Simulation summary

When LaB6 on GaAs is measured, the Schottky barrier for electrons is 0.9 eV (approximate value, Au-capped LaB6 contact). LaB6(111) on GaAs(110) was studied in r2SCAN+rVV10 with HSE06 band edges (remark: this method failed a lab check: a barrier's change between two metals on one substrate), where its electron Schottky barrier equals 0.825 eV and its hole Schottky barrier equals 0.481 eV. Within HSE06 with r2SCAN's spin-orbit shift, PtTeSe on Mo0.25W0.75Se2 is found to have a computed band gap of Mo0.25W0.75Se2 of 1.74 eV and a computed band gap of PtTeSe of 1.13 eV. Within r2SCAN+rVV10 with HSE06 band edges, Ta(110) on LaOS(110) (remark: this method failed a lab check: a barrier's change between two metals on one substrate) is found to have an electron Schottky barrier of 0.880 eV and a hole Schottky barrier of 1.63 eV. a BaSn0.5Zr0.5O3/LaScO3 heterostructure grown on BaSn0.5Zr0.5O3(001) was studied in a dielectric-dependent hybrid + SOC (remark: this method failed a lab check: barrier for electrons), where its conduction-band edge of LaScO3 above that of BaSn0.5Zr0.5O3 equals -0.0213 eV. CaCN2(11-20) with an Ag(110) overlayer, fit 3 was studied in r2SCAN+rVV10 (remark: this method failed a lab check: work of separation), where its work of interfacial separation equals 0.696 J/m2. a β-Ga1.75In0.25O3/β-Ga1.75Al0.25O3 heterostructure grown on β-Al0.75In0.25GaO3(−201) was studied in a dielectric-dependent hybrid + SOC (remark: this method failed a lab check: barrier for holes), where its valence-band edge of β-Ga1.75In0.25O3 above that of β-Ga1.75Al0.25O3 equals 0.159 eV. Within an optimally tuned hybrid (PBE-based), AgGaTe2 (I-42d) is found to have a tuned short-range exact-exchange admixture of 30.3 % and a ⟨r²⟩ − ⟨r⟩² of the Wannier function used for tuning of 3.18 Å². Within r2SCAN+rVV10, YN(100) with a SnTe(100) overlayer is found to have a work of interfacial separation of 0.731 J/m2, a d_min (film–substrate) of 2.21 Å and an interfacial dipole energy of 0.975 eV. an AlP(100)/t-HfO2(001) stack was studied in r2SCAN+rVV10 with HSE06 band edges, where its valence-band edge of AlP above that of HfO2 equals 3.46 eV and its conduction-band edge of AlP above that of HfO2 equals -0.576 eV. Bi2SiO5(110) with a MgAs4(100) overlayer was studied in r2SCAN+rVV10, where its work of interfacial separation equals 0.939 J/m2, its d_min (film–substrate) equals 1.99 Å and its interfacial dipole energy equals 0.963 eV. a vertical Sb2Te2Se/In2Se3-tet heterostructure of monolayers was studied in HSE06 with r2SCAN's spin-orbit shift, where its computed band gap of In2Se3-tet equals 1.50 eV and its computed band gap of Sb2Te2Se equals 0.762 eV. Within r2SCAN+rVV10 with HSE06 band edges, Cu3Au(111) on HfO2(101) (tetragonal zirconia structure) is found to have an electron Schottky barrier of 2.36 eV. a BaSe3(100)/SiC(110) (F-43m) stack was studied in r2SCAN+rVV10 with HSE06 band edges, where its valence-band edge of BaSe3 above that of SiC equals 1.08 eV and its conduction-band edge of BaSe3 above that of SiC equals 0.713 eV. I4/mmm In(101) on R3m GeTe(11-20) was studied in r2SCAN+rVV10 with HSE06 band edges (remark: this method failed a lab check: a barrier's change between two metals on one substrate), where its electron Schottky barrier equals 0.569 eV. Pbam Ti9Se2(010) on Fdd2 TiP2S6(110) was studied in r2SCAN+rVV10 with HSE06 band edges (remark: this method failed a lab check: a barrier's change between two metals on one substrate), where its electron Schottky barrier equals 0.671 eV and its hole Schottky barrier equals 1.65 eV. the Sn(100)–anatase-structured TiO2(001) interface was studied in r2SCAN+rVV10 (remark: this method failed a lab check: a work of adhesion's change between two substrates), where its work of separation (WoS) equals 0.670 J/m2, its work of adhesion Wad (at most 2γ_metal) equals 0.671 J/m2 and its contact angle equals 82.5 °. a Li2Te(110)/orthorhombic CaSnO3(001) stack was studied in r2SCAN+rVV10 with HSE06 band edges, where its valence-band edge of Li2Te above that of CaSnO3 equals 2.27 eV and its conduction-band edge of Li2Te above that of CaSnO3 equals 0.978 eV. Within r2SCAN+rVV10, P-6m2 MoP(0001) on Fm-3m CaF2(111) is found to have a d_min (film–substrate) of 2.35 Å and an interfacial dipole energy of 1.38 eV. TiO2(100) (P42/mnm) with a TlF(100) overlayer was studied in r2SCAN+rVV10, where its work of interfacial separation equals 0.220 J/m2, its d_min (film–substrate) equals 3.19 Å and its interfacial dipole energy equals -0.0703 eV. Within r2SCAN+rVV10, AgScO2(01-12) with an YOF(0001) overlayer, fit 2 is found to have a work of interfacial separation of 0.749 J/m2, a d_min (film–substrate) of 2.17 Å and an interfacial dipole energy of -0.0740 eV. I-4 ZnAl2Se4(100) on I-42d CuInSe2(103) was studied in r2SCAN+rVV10, where its work of interfacial separation equals 0.531 J/m2, its d_min (film–substrate) equals 2.35 Å and its interfacial dipole energy equals 0.571 eV. Within r2SCAN+rVV10, Rh(110) with a Nb4O5(100) overlayer is found to have a work of interfacial separation of 4.65 J/m2, a d_min (film–substrate) of 2.13 Å and a work function of Nb4O5 minus that of Rh of -0.211 eV. Within r²SCAN, the Mn-Ni-Sn compound Mn5Ni8Sn3 (R-3m, rhombohedral) is found to have a density of 8.55 g/cm3, an energy above the lowest-energy combination of other phases of 22 meV atom⁻¹, an E_coh per atom of 4.19 eV/atom and a DOS at EF of 0.56 per eV per atom. AuI(001) with a Sm2O2S(01-11) overlayer was studied in r2SCAN+rVV10, where its work of interfacial separation equals 0.285 J/m2, its d_min (film–substrate) equals 2.90 Å and its interfacial dipole energy equals -0.0105 eV. a Ba3V2O8(01-12)/AlInN2(100) [wurtzite (11-20)] stack was studied in r2SCAN+rVV10 with HSE06 band edges, where its valence-band edge of Ba3V2O8 above that of AlInN2 equals -2.28 eV and its conduction-band edge of Ba3V2O8 above that of AlInN2 equals 0.551 eV. Fm-3m Ag(100) on Pnma MgB4(101), fit 2 was studied in r2SCAN+rVV10, where its d_min (film–substrate) equals 2.31 Å and its interfacial dipole energy equals 1.17 eV. Within r2SCAN+rVV10, Ca2ZnN2(001) with a ZnTiO3(0001) overlayer is found to have a work of interfacial separation of 1.51 J/m2, a d_min (film–substrate) of 1.90 Å and an interfacial dipole energy of 0.835 eV. Within r2SCAN with hybrid band edges, amorphous Al0.9B0.1O0.91N0.39 on GaN (remark: a learned potential made the glass; this method failed a lab check: barrier for electrons) is found to have an electron barrier height of 2.19 eV. Within r2SCAN+rVV10 with HSE06 band edges, a vertical SnSe2/PdS2 heterostructure of monolayers is found to have a conduction-band edge of SnSe2 above that of PdS2 of -1.03 eV. Within r2SCAN+rVV10, CaO(100) with a Ni(110) overlayer, fit 2 (remark: this method failed a lab check: work of separation) is found to have a work of interfacial separation of 1.22 J/m2. indium aluminum nitride (InAlN2) (Pna21, orthorhombic) was studied in HSE06, where its n-type Fermi surface complexity factor Nv*K* from HSE06 equals 1, its smallest principal electron effective mass (HSE06) equals 0.23 m_e, its effective mass m* of electrons along the axis of largest mass from the HSE06 hybrid functional equals 0.26 m_e, its min[E_CB2(k) − E_CB1(k)] for k near the CBM (HSE06) equals 2.62 eV, its assured HSE06 conduction-band complexity factor equals 1 and its assured electron DOS mass mde calculated with the HSE06 hybrid functional equals 0.23 m_e. the Cr(110)–NaTaO3(010) interface was studied in r2SCAN+rVV10, where its separation between the metal and substrate slabs equals 1.44 Å.